| Formula | System | Method | Remark | Share of the named motion in the band [%] |
|---|---|---|---|---|
| clean Mo(110) surface | band of the bend of CH bonded to two C and two Mo (mixed with the C-C stretch of CH bonded to two C and two Mo; C-C stretch of CH bonded to two C and Mo; the 5th highest in wavenumber of 7 such; one mode per cell) at the reacting site before the step C5H5* + H* → CpH (earlier: CpH dissociates at a bond to H), in-plane cell area of 1.1 nm² | r²SCAN+rVV10 | - | 31 |
| amorphous InGaZnO4 with 6.9 OH per nm² | band of the bend of OH bonded to two Zn (mixed with the bend of OH bonded to Ga; the higher in wavenumber of 2 such; one mode per cell) at the reacting site after the step O-HfCl3* + H2O → O-HfCl2(OH)* + HCl (earlier: HfCl4 binds at O-H and loses Cl as HCl), 1.2 nm² cell | r²SCAN+rVV10 | one small patch, and a learned potential made the glass; other bonds also changed, which the equation doesn't show; the product may have lower forms | 61 |
| surface-hydroxylated α-Al2O3(0001) with bridge-bonded OH at an areal density of 15.3 nm⁻² | band of the Al-O stretch of OH bonded to two Al (mixed with the bend of OH bonded to two Al; 2 modes per cell) at the reacting site after the step Ru(dmbd)(CO)3 → Ru(dmbd)(CO)2* + CO (dmbd = 2,3-dimethylbutadiene), in-plane cell area of 1.4 nm² | r²SCAN+rVV10 | the product may have lower forms; less sure, as it couples to atoms that were held | 57 |
| hydroxylated α-cristobalite SiO2(101) (single silanols, 4.9 OH/nm²) | band of the torsion of OH bonded to Si (mixed with the symmetric N-C stretch of CH3 bonded to N; rock of CH3 bonded to N; one mode per cell) at the reacting site after the step O-H* + SiMe2(NMe2)2 → O-SiMe(NMe2)2* + CH4, in-plane cell area of 1.6 nm² | r²SCAN+rVV10 | the product may have lower forms | 44 |
| bare InAs(110) | band of the torsion of CH3 bonded to N (mixed with the In-N stretch of N bonded to two C and In; skeletal bend at N bonded to two C and In; one mode per cell) at the reacting site after the step SiMe3(NMe2) → SiMe3* + NMe2*, in-plane cell area of 1.6 nm² | r²SCAN+rVV10 | the product may have lower forms | 26 |
| hydroxylated (-111)-oriented monoclinic ZrO2 surface with 4.5 × 10¹⁴ bridging OH/cm² | band of the Hf-Cl stretch of Cl bonded to Hf (one mode per cell) at the reacting site before the step O-HfCl3* + H2O → O-HfCl2(OH)* + HCl (earlier: HfCl4 binds at O-H and loses Cl as HCl), in-plane cell area of 1.3 nm² | r²SCAN+rVV10 | less sure, as it couples to atoms that were held | 60 |
| β-Si3N4(0001) with NH2 and NH coverages of 6.0 and 6.0 nm⁻² | band of the bend of CH bonded to two C and Ru (mixed with the C-C stretch of CH bonded to two C and Ru; the highest in wavenumber of 4 such; one mode per cell) at the reacting site after the step N-H* + Ru(EtCp)(dmpd) → N-Ru(EtCp)* + Hdmpd (dmpd = 2,4-dimethylpentadienyl), in-plane cell area of 1.5 nm² | r²SCAN+rVV10 | the product may have lower forms | 49 |
| clean Rh(111) surface | band of the scissor of CH2 bonded to C and Rh (mixed with the antisymmetric deformation of CH3 bonded to C; one mode per cell) at the reacting site after the step ZnEt2 → ZnEt* + Et*, in-plane cell area of 1.0 nm² | r²SCAN+rVV10 | the product may have lower forms | 53 |
| hydroxylated (-111) surface of monoclinic HfO2 with 2.3 terminal OH/nm² and 2.3 bridging OH/nm² | band of the Ru-C stretch of CH bonded to two C and Ru (mixed with the antisymmetric Hf-O stretch of O bonded to three Hf and Ru; symmetric Hf-O stretch of O bonded to two Hf and Ru; one mode per cell) at the reacting site after the step O-H* + RuCp2 → O-Ru(C5H5)* + CpH, in-plane cell area of 1.3 nm² | r²SCAN+rVV10 | the product may have lower forms; less sure, as it couples to atoms that were held | 29 |
| clean Ru(0001) surface | band of the bend of CH bonded to two C, Pt and Ru (mixed with the C-C stretch of CH bonded to two C, Pt and Ru; C-C stretch of CH2 bonded to C and Ru; the 4th highest in wavenumber of 8 such; one mode per cell) at the reacting site after the step Pt(MeCp)Me3 → C9H15Pt* + H* (Pt(MeCp)Me3 dissociates at a C-H bond of the ring's methyl), in-plane cell area of 1.0 nm² | r²SCAN+rVV10 | the product may have lower forms | 42 |
| dimerized Si(100)-(2×1) slab with one Si–NH2 and one Si–H bond per dimer (all Si–NH2 on the same side of the row) | band of the torsion of CH3 bonded to C (mixed with the motion of the slab's own bonds; one mode per cell) at the reacting site after the step N-H* + Hf(NEtMe)4 → N-Hf(NEtMe)3* + HNEtMe, in-plane cell area of 1.2 nm² | r²SCAN+rVV10 | the product may have lower forms; less sure, as it couples to atoms that were held | 43 |
| (2×1)-reconstructed Ge(100) surface with each dimer atom capped by a single H | band of the skeletal bend at N bonded to two C and Ge (mixed with the skeletal bend at Ge bonded to three Ge and N; the higher in wavenumber of 2 such; one mode per cell) at the reacting site after the step Ge-H* + Hf(NEtMe)4 → Ge-NEtMe* + HfH(NEtMe)3, in-plane cell area of 1.3 nm² | r²SCAN+rVV10 | the product may have lower forms | 51 |
| bare Ir(111) | band of the rock of CH3 bonded to C (mixed with the twist of CH2 bonded to C and Ir; twist of CH2 bonded to C and Zn; the highest in wavenumber of 3 such; 2 modes per cell) at the reacting site after the step ZnEt2 → ZnEt* + Et*, 1.0 nm² cell | r²SCAN+rVV10 | noisy force constants; the product may have lower forms | 45 |
| clean W(110) surface | band of the bend of CH bonded to two C and W (mixed with the bend of CH bonded to two C and three W; C-C stretch of CH bonded to two C and W; the higher in wavenumber of 2 such; one mode per cell) at the reacting site after the step RuCp2 → Ru(C5H5)* + C5H5*, in-plane cell area of 1.1 nm² | r²SCAN+rVV10 | the product may have lower forms | 37 |